At the DFT (PBEsol) level, B3Nb [#15] shows an electrical resistivity at 300 K of 17.0 μΩ·cm.

According to r2SCAN meta-GGA, BaCa3N12O6Si10 [#1] (remark: signs depend on the cell's orientation) has a second-order nonlinear coefficient d13 of -1.15 pm/V, a second-order nonlinear coefficient d11 of 1.05 pm/V, a second-order nonlinear coefficient d33 of 0.77 pm/V, a second-order nonlinear coefficient d14 of -0.61 pm/V, a second-order nonlinear coefficient d32 of 0.49 pm/V and a second-order nonlinear coefficient d31 of 0.48 pm/V.

At the r2SCAN meta-GGA level, cubic nickel disulfide shows a phonon free energy F_ph(50 K) of 46 meV atom⁻¹, a phonon free energy F_ph(100 K) of 45 meV atom⁻¹, a phonon free energy F_ph(200 K) of 33 meV atom⁻¹, a phonon free energy F_ph(298 K) of 13 meV atom⁻¹, a phonon free energy F_ph(600 K) of -91 meV atom⁻¹ and a phonon free energy F_ph(1000 K) of -286 meV atom⁻¹.

According to r2SCAN meta-GGA, RhGa3 [Cmcm] has a ħω_max of 29 meV.

According to HSE06+SOC, electrons in InGa7As8 [F-43m] has a Seebeck coefficient S at T = 900 K and doping concentration 1e+18 cm⁻³ of -304 μV K⁻¹, a Seebeck coefficient S at T = 900 K and doping concentration 1e+19 cm⁻³ of -148 μV K⁻¹ and a Seebeck coefficient S at T = 900 K and doping concentration 1e+20 cm⁻³ of -132 μV K⁻¹.

At the r²SCAN+rVV10 level, Be4CdTe5 [#119] (300 K) shows a frequency ω at which the normalized cumulative κ_L of 100 nm grains reaches 50% of 80 cm⁻¹ and a frequency ω at which the normalized cumulative κ_L of 100 nm grains reaches 90% of 124 cm⁻¹.

According to r²SCAN+SOC, InS2Y [#160] has an intrinsic Seebeck coefficient at 600 K with DOS scattering of 896 μV K⁻¹ and an intrinsic Seebeck coefficient at 900 K with DOS scattering of 616 μV K⁻¹.

At the r2SCAN meta-GGA level, LiScS2 [R-3m] shows an average frequency weighted by the Li partial VDOS of 219 cm⁻¹, an average frequency weighted by the Sc partial VDOS of 213 cm⁻¹ and an average frequency weighted by the S partial VDOS of 235 cm⁻¹.

At the r2SCAN meta-GGA level, sodium hexafluorostannate [#136] shows an E_form of -2.94 eV atom⁻¹.

According to r²SCAN+U, IMnO2Sr [#63] (600 K) has a median heat-carrier MFP of 5.1 nm, a median v_g (heat carriers) of 2.8 km/s and a thermal-conductivity-weighted median phonon lifetime of 1.1 ps.

At the r2SCAN meta-GGA level, BaBe2N2 [I4/mcm] (at 600 K) shows a lattice thermal conductivity κ_L in the a direction of 9.1 W/m-K, a LTC along the b-axis of 9.1 W/m-K and a lattice thermal conductivity along the c axis of 2.6 W/m-K.

According to r2SCAN meta-GGA, potassium sulfite [#164] has an ε(0) of 6.8.

At the r²SCAN+U level, BaCoO6Te [#5] (300 K) shows a median heat-carrier MFP of 26 nm, a median v_g (heat carriers) of 2.7 km/s and a thermal-conductivity-weighted median phonon lifetime of 11 ps.

At the HSE06+SOC level, electrons in Au4SnP10 [R3m] shows a Seebeck coefficient S at T = 300 K and doping concentration 1e+18 cm⁻³ of 1 μV K⁻¹, a Seebeck coefficient S at T = 300 K and doping concentration 1e+19 cm⁻³ of -3 μV K⁻¹ and a Seebeck coefficient S at T = 300 K and doping concentration 1e+20 cm⁻³ of -26 μV K⁻¹.

At the r²SCAN+U level, brownmillerite-type Ca2FeGaO5 shows an rms displacement u_rms of Ga along [100] at T = 298 K of 0.071 Å, a root-mean-square displacement of gallium atoms along b at 298 K of 0.062 Å, a r.m.s. amplitude of thermal vibration of Ga along the c-axis at T = 298 K of 0.070 Å, an rms displacement u_rms of O along [100] at T = 298 K of 0.091 Å, a root-mean-square displacement of oxygen atoms along b at 298 K of 0.085 Å and a r.m.s. amplitude of thermal vibration of O along the c-axis at T = 298 K of 0.082 Å.

According to r²SCAN+SOC, Ba2BiInS5 [#36] has an intrinsic Seebeck coefficient at 900 K with DOS scattering of -341 μV K⁻¹.

According to r2SCAN meta-GGA, BaInO4Y [#14] (300 K) has a phonon frequency below which 50% of the heat is carried of 42 cm⁻¹ and a phonon frequency below which 90% of the heat is carried of 135 cm⁻¹.

At the r²SCAN+SOC level, holes in aluminum phosphate [#4] shows a Seebeck coefficient S at T = 600 K and doping concentration 1e+18 cm⁻³ of 787 μV K⁻¹, a Seebeck coefficient S at T = 600 K and doping concentration 1e+19 cm⁻³ of 589 μV K⁻¹, a Seebeck coefficient S at T = 600 K and doping concentration 1e+20 cm⁻³ of 391 μV K⁻¹ and a Seebeck coefficient S at T = 600 K and doping concentration 1e+21 cm⁻³ of 198 μV K⁻¹.

At the r²SCAN+SOC level, holes in MgB4 [Pnma] (remark: The undoped crystal's own electrons and holes change the coefficient by 10 μV/K or more up to 10¹⁸ per cm³ at 600 K and up to 10¹⁹ at 900 K, and the second set's often at heavier doping and lower temperature too. Those values hang on the gap, and on giving electrons and holes the same relaxation time. r2SCAN usually makes a gap too narrow. HSE06 gives these bands a gap of 0.67 eV) shows a maximum power factor divided by relaxation time at 300 K of 3.1 ×10¹⁰ W/(m K² s), a maximum power factor divided by relaxation time at 600 K of 8.0 ×10¹⁰ W/(m K² s) and a maximum power factor divided by relaxation time at 900 K of 14 ×10¹⁰ W/(m K² s).

At the r²SCAN+rVV10 level, La2SrTe4 [#122] shows a phonon cutoff frequency of 166 cm⁻¹, an ω_LO,max at Γ of 166 cm⁻¹, a mean vibrational frequency of 97 cm⁻¹, a Debye temperature from the mean phonon frequency of 186 K, a maximum phonon gap width Δω_max of 0 cm⁻¹ and a zero-point energy of 18.1 meV atom⁻¹.

At the HSE06 hybrid DFT level, GaO4PdZn [#12] shows an ε_inf of 5.36, a n of 2.32, a birefringence magnitude of 0.154, an electronic zero-frequency reflectivity R(0) of 0.157 and an electronic contribution to the polarizability of 10.9 Å³ per formula unit.

At the r2SCAN meta-GGA level, Ca2GeB2O7 [P-421m] shows a max. longitudinal piezo coefficient e of 0.05 C/m², a maximum longitudinal piezoelectric strain constant of 0.3 pC/N, a maximum shear piezoelectric response d_shear of 0.8 pC/N, an absolute value of the hydrostatic piezoelectric charge coefficient of 0.0 pC/N, a largest longitudinal open-circuit electric field per unit uniaxial stress of 4.1 mV m/N and a highest electromechanical coupling constant K² (thickness mode) of 0.0 %.

According to r2SCAN meta-GGA, LaO3Tm [#62] (300 K) has a percentage ratio of third-order to harmonic forces under classical thermal sampling of 15, a four-phonon percentage of the total scattering rate of heat-carrying phonons of 19 and a Wigner coherence term as a percentage of total κ_L of 17.

According to HSE06+SOC, holes in Al2BaSe2Te2 [#66] has a maximum power factor divided by relaxation time at 300 K of 7.0 ×10¹⁰ W/(m K² s), a maximum power factor divided by relaxation time at 600 K of 16 ×10¹⁰ W/(m K² s) and a maximum power factor divided by relaxation time at 900 K of 24 ×10¹⁰ W/(m K² s).